## Ta$_{5}$Mo$_{4}$Pt (P4/mmm)
r2SCAN+SOC results
electronic DOS in a window of about ±0.2 eV centered on the Fermi energy: 0.644 states/eV per atom

## (100)-oriented Ta$_{2}$WMo$_{6}$ surface (C2/m), d$_{slab}$ = 12.2 Å
HSE06 results
electronic DOS in a window of about ±0.2 eV centered on the Fermi energy: 0.495 states/eV per atom

## Y$_{2}$RhGa$_{3}$, thin (10$\bar{1}$0)-oriented layer, around 14 Å in thickness, indices relative to the ordered structure's axes, outermost Ga exchanged for Al
PBEsol results
electronic DOS in a window of about ±0.2 eV centered on the Fermi energy: 0.509 states/eV per atom

## (0001)-oriented Pd$_{3}$Cu surface (P6$_{3}$/mmc), d$_{slab}$ = 11.1 Å
r²SCAN results
electronic DOS in a window of about ±0.2 eV centered on the Fermi energy: 1.198 states/eV per atom

## Pt$_{4}$Ni$_{4}$Ga, thin (100)-oriented layer, around 8 Å in thickness, indices relative to the ordered structure's axes, outermost Ni exchanged for Au
PBEsol results
electronic DOS in a window of about ±0.2 eV centered on the Fermi energy: 0.973 states/eV per atom

## (001)-oriented Ba$_{2}$NiO$_{4}$ surface (I4/mmm), d$_{slab}$ = 19.3 Å
PBEsol results
electronic DOS in a window of about ±0.2 eV centered on the Fermi energy: 0.995 states/eV per atom

## (100)-oriented MgNiSn$_{2}$ surface (Cmmm), d$_{slab}$ = 11.5 Å
PBEsol results
electronic DOS in a window of about ±0.2 eV centered on the Fermi energy: 0.533 states/eV per atom

## CsPtF6, (11-20) film, about 8 Å thick (on the ordered crystal's own axes), with Cl for the outermost F
HISS+SOC results
electronic DOS in a window of about ±0.2 eV centered on the Fermi energy: 0.371 states/eV per atom

## (10$\bar{1}$0)-oriented Mg$_{3}$La$_{3}$Pt$_{2}$Pd surface (P$\bar{6}$2m), d$_{slab}$ = 19.8 Å
LDA results
electronic DOS in a window of about ±0.2 eV centered on the Fermi energy: 0.823 states/eV per atom

## CoNi5 (P-6m2), (11-20) surface, 6.1 Å film
r²SCAN results
electronic DOS in a window of about ±0.2 eV centered on the Fermi energy: 1.009 states/eV per atom
spin polarisation of the electronic states near the Fermi level: -75.99 %
maximum spin magnetic moment on a single atom: 2.170 Bohr magnetons

## (110)-oriented PtGaGe surface (F$\bar{4}$3m), d$_{slab}$ = 8.4 Å
optB86b-vdW results
remark: doubtful
electronic DOS in a window of about ±0.2 eV centered on the Fermi energy: 0.495 states/eV per atom

## NiCuAl (Cmcm)
LDA results
electronic DOS in a window of about ±0.2 eV centered on the Fermi energy: 0.304 states/eV per atom

## (101)-oriented Rh$_{2}$In$_{2}$Sn surface (P4/mbm), d$_{slab}$ = 11.4 Å
LDA results
electronic DOS in a window of about ±0.2 eV centered on the Fermi energy: 0.524 states/eV per atom

## (100)-oriented TiSiNbGe$_{3}$ surface (C2), d$_{slab}$ = 8.6 Å
PBEsol results
electronic DOS in a window of about ±0.2 eV centered on the Fermi energy: 0.591 states/eV per atom

## (001)-oriented TaNbC$_{2}$ surface (I4$_{1}$/amd), d$_{slab}$ = 11.1 Å
r²SCAN results
electronic DOS in a window of about ±0.2 eV centered on the Fermi energy: 0.338 states/eV per atom

## VCr$_{8}$ (I4/mmm)
HSE12s results
electronic DOS in a window of about ±0.2 eV centered on the Fermi energy: 0.398 states/eV per atom

## (100)-oriented BaAuZn$_{2}$Si surface (I4mm), d$_{slab}$ = 4.4 Å
PBEsol results
remark: doubtful
electronic DOS in a window of about ±0.2 eV centered on the Fermi energy: 0.501 states/eV per atom

## SrCa2Zn2 (Cmmm)
HSE06 results
electronic DOS in a window of about ±0.2 eV centered on the Fermi energy: 0.657 states/eV per atom

## (101)-oriented Zr$_{2}$MoGe$_{2}$ surface (P4/mbm), d$_{slab}$ = 9.9 Å
HSE06 results
electronic DOS in a window of about ±0.2 eV centered on the Fermi energy: 0.427 states/eV per atom

## (001)-oriented YAu$_{4}$ surface (C2/m), d$_{slab}$ = 9.4 Å
r²SCAN results
electronic DOS in a window of about ±0.2 eV centered on the Fermi energy: 0.323 states/eV per atom

## MoCoNi$_{2}$ (Cmcm)
r2SCAN+rVV10 results
electronic DOS in a window of about ±0.2 eV centered on the Fermi energy: 0.830 states/eV per atom

## (100)-oriented NbPt$_{2}$ surface (Immm), d$_{slab}$ = 7.0 Å
r2SCAN+SOC results
electronic DOS in a window of about ±0.2 eV centered on the Fermi energy: 0.794 states/eV per atom

## WRuO$_{4}$ (Cmmm)
r²SCAN results
electronic DOS in a window of about ±0.2 eV centered on the Fermi energy: 0.398 states/eV per atom

## (10$\bar{1}$0)-oriented Sr$_{2}$CaAg$_{3}$ surface (P$\bar{3}$m1), d$_{slab}$ = 4.6 Å
PBEsol results
electronic DOS in a window of about ±0.2 eV centered on the Fermi energy: 0.626 states/eV per atom